Simulation summary

[DFT-r2SCAN] LaO2 (C2/m), (010) surface, 8.2 Å film: calculated band gap = 3.1 eV
[DFT-HSE06] (11-20) trigonal Nb2WMoC4 surface (P3m1), slab thickness = 4.4 Å: calculated band gap = 0.0 eV
[r²SCAN+D3(BJ)-ATM] (11-20) hexagonal KLiS surface (P6_3/mmc), slab thickness = 6.2 Å: calculated band gap = 2.7 eV
[DFT-HSE06] (100) tetragonal La3Fe2B2N3 surface (I4/mmm), slab thickness = 7.3 Å: calculated band gap = 0.0 eV